We ran DFT-r2SCAN on a dilute Al impurity in CuAl2-type dichromium boride (remark: it replaces Cr) and found that its heat of solution ΔH_sol at the solubility limit is 0.60 eV and its change in volume on solute incorporation is 2.8 Å³ per solute atom.

We ran DFT-r2SCAN on a dilute Co impurity in 211 MAX phase vanadium aluminium carbide (remark: it replaces Al) and found that its heat of solution ΔH_sol at the solubility limit is 0.93 eV, its change in volume on solute incorporation is -2.4 Å³ per solute atom and its solute magnetic moment is 1.9 Bohr magnetons.

When a dilute As impurity in hexagonal VGe2 (vanadium digermanide) (P6222) is calculated with DFT-r2SCAN (remark: it replaces Ge), the heat of solution ΔH_sol at the solubility limit is 0.64 eV and the change in volume on solute incorporation is 1.1 Å³ per solute atom.

We ran DFT-r2SCAN on a dilute Ca solute in η2-CuAl (C2/m) (remark: it replaces Al) and found that its heat of solution ΔH_sol at the solubility limit is 2.13 eV and its change in volume on solute incorporation is 13.8 Å³ per solute atom.

We ran DFT-r2SCAN on a dilute La impurity in L12 Cu3Ag (remark: it replaces Ag) and found that its heat of solution ΔH_sol at the solubility limit is 2.27 eV and its change in volume on solute incorporation is 16.7 Å³ per solute atom.

We ran DFT-r2SCAN on a dilute Cu solute in YNiGa2 (Cmcm) (remark: it replaces Ni) and found that its heat of solution ΔH_sol at the solubility limit is 0.09 eV and its change in volume on solute incorporation is 1.9 Å³ per solute atom.

We ran r2SCAN+rVV10 on a dilute La impurity in cubic ordered InSb0.25As0.75 (P-43m) (remark: it replaces In) and found that its heat of solution ΔH_sol at the solubility limit is 1.77 eV and its change in volume on solute incorporation is 9.2 Å³ per solute atom.

We ran DFT-r2SCAN on a dilute Ir impurity in cubic NaLuPd6O8 (Pm-3) (remark: it replaces Pd) and found that its heat of solution ΔH_sol at the solubility limit is 1.03 eV, its change in volume on solute incorporation is 0.0 Å³ per solute atom and its solute magnetic moment is 0.2 Bohr magnetons.

When a dilute substitutional B impurity at the Si site in tetragonal YAg2Si2 (I4/mmm) is calculated with DFT-r2SCAN, the heat of solution ΔH_sol at the solubility limit is 1.39 eV and the change in volume on solute incorporation is -10.0 Å³ per solute atom.

We ran DFT-r2SCAN on a dilute As impurity in monoclinic TiGeSi (C2/c) (remark: it replaces Si) and found that its heat of solution ΔH_sol at the solubility limit is 0.28 eV and its change in volume on solute incorporation is 2.3 Å³ per solute atom.

We ran DFT-r2SCAN on a dilute Bi impurity in tetragonal TiVN2 (P4/mmm) (remark: it replaces V) and found that its heat of solution ΔH_sol at the solubility limit is 6.60 eV and its change in volume on solute incorporation is 15.1 Å³ per solute atom.

When a dilute Au impurity in AuCu3-type YTl3 (Pm-3m) is calculated with DFT-r2SCAN (remark: it replaces Tl), the heat of solution ΔH_sol at the solubility limit is 0.60 eV and the change in volume on solute incorporation is -10.4 Å³ per solute atom.

When a dilute V solute in PdTe2 (P-3m1) is calculated with r2SCAN+rVV10 (remark: it replaces Pd), the heat of solution ΔH_sol at the solubility limit is 0.62 eV, the change in volume on solute incorporation is 0.9 Å³ per solute atom and the solute magnetic moment is 2.2 Bohr magnetons.

We ran DFT-r2SCAN on a dilute S impurity in monoclinic Hf5TaC6 (C2/m) (remark: it replaces C) and found that its heat of solution ΔH_sol at the solubility limit is 1.43 eV and its change in volume on solute incorporation is 9.5 Å³ per solute atom.

When a dilute Mn impurity in ε-Ag3Sn (Pmmn) is calculated with DFT-r2SCAN (remark: it replaces Ag), the heat of solution ΔH_sol at the solubility limit is 0.19 eV, the change in volume on solute incorporation is -1.3 Å³ per solute atom and the solute magnetic moment is 4.2 Bohr magnetons.

When a dilute As impurity in τ-Ta2Ni21B6 is calculated with DFT-r2SCAN (remark: it replaces Ta), the heat of solution ΔH_sol at the solubility limit is -0.07 eV and the change in volume on solute incorporation is -1.1 Å³ per solute atom.

When a dilute Sc solute on Ta's site in eta-Ta2N3 (Pnma) is calculated with DFT-r2SCAN (remark: Another defect let the crystal relax to a form that is 3 meV per atom lower, so the crystal may be unstable, though in a metal so small a gain may come from the sampling of k-points), the heat of solution ΔH_sol at the solubility limit is 0.93 eV and the change in volume on solute incorporation is 1.4 Å³ per solute atom.

When a dilute Si impurity in trigonal Cr2N (chromium heminitride) (P-31m) is calculated with DFT-r2SCAN (remark: it replaces Cr), the heat of solution ΔH_sol at the solubility limit is 2.15 eV and the change in volume on solute incorporation is 2.3 Å³ per solute atom.

We ran DFT-r2SCAN on a dilute Ag solute in Pt2Si (I4/mmm) (remark: it replaces Pt) and found that its heat of solution ΔH_sol at the solubility limit is 0.89 eV and its change in volume on solute incorporation is 3.0 Å³ per solute atom.

When a dilute Sb impurity in L12 FeNi3 (Pm-3m) is calculated with DFT-r2SCAN (remark: it replaces Fe), the heat of solution ΔH_sol at the solubility limit is 0.60 eV and the change in volume on solute incorporation is 7.7 Å³ per solute atom.

We ran DFT-r2SCAN on a dilute Cu impurity in chi-WCo3 (remark: it replaces Co) and found that its heat of solution ΔH_sol at the solubility limit is 0.40 eV and its change in volume on solute incorporation is 1.2 Å³ per solute atom.

When a dilute Si solute in Pd3Te2 (Cmcm) is calculated with DFT-r2SCAN (remark: it replaces Te), the heat of solution ΔH_sol at the solubility limit is 0.51 eV and the change in volume on solute incorporation is -10.1 Å³ per solute atom.

When a dilute Nb impurity in C54 titanium digermanide (Fddd) is calculated with DFT-r2SCAN (remark: it replaces Ti), the heat of solution ΔH_sol at the solubility limit is -0.11 eV and the change in volume on solute incorporation is 1.0 Å³ per solute atom.

We ran DFT-r2SCAN on a dilute Co impurity in orthorhombic Zr3RuO (Cmcm) (remark: it replaces Ru) and found that its heat of solution ΔH_sol at the solubility limit is -0.20 eV, its change in volume on solute incorporation is -3.2 Å³ per solute atom and its solute magnetic moment is 1.1 Bohr magnetons.

We ran DFT-r2SCAN on a dilute P impurity in tetragonal DyTiGe (P4/nmm) (remark: it replaces Ge) and found that its heat of solution ΔH_sol at the solubility limit is 0.09 eV and its change in volume on solute incorporation is -5.8 Å³ per solute atom.

We ran DFT-r2SCAN on a dilute substitutional Sc impurity at the W site in zeta-Fe2N-type tungsten semicarbide and found that its heat of solution ΔH_sol at the solubility limit is -0.30 eV and its change in volume on solute incorporation is 2.9 Å³ per solute atom.

When a dilute Ga impurity in orthorhombic ScGe2 (scandium digermanide) (Cmcm) is calculated with DFT-r2SCAN (remark: it replaces Ge), the heat of solution ΔH_sol at the solubility limit is 0.11 eV and the change in volume on solute incorporation is -0.2 Å³ per solute atom.

We ran DFT-r2SCAN on a dilute substitutional Sr impurity at the Mo site in WC-type molybdenum mononitride (P-6m2) and found that its heat of solution ΔH_sol at the solubility limit is 2.81 eV and its change in volume on solute incorporation is 10.2 Å³ per solute atom.

We ran DFT-r2SCAN on a dilute Zn solute in hexagonal ZrP (P63/mmc) (remark: it replaces Zr) and found that its heat of solution ΔH_sol at the solubility limit is 0.94 eV and its change in volume on solute incorporation is -0.6 Å³ per solute atom.

When a dilute Pd impurity in Ti2AlC MAX phase (P63/mmc) is calculated with DFT-r2SCAN (remark: it replaces Al), the heat of solution ΔH_sol at the solubility limit is 1.23 eV and the change in volume on solute incorporation is -2.0 Å³ per solute atom.

We ran DFT-r2SCAN on a dilute Al solute in Sr11Ga4Sn3 (Fm-3m) (remark: it replaces Sr) and found that its heat of solution ΔH_sol at the solubility limit is -0.54 eV, its change in volume on solute incorporation is -41.4 Å³ per solute atom and its solute magnetic moment is 0.2 Bohr magnetons.

When a dilute Ni impurity in beta-Mn-type Mo3Co2N is calculated with DFT-r2SCAN (remark: it replaces Co), the heat of solution ΔH_sol at the solubility limit is -0.11 eV, the change in volume on solute incorporation is -0.2 Å³ per solute atom and the solute magnetic moment is 0.1 Bohr magnetons.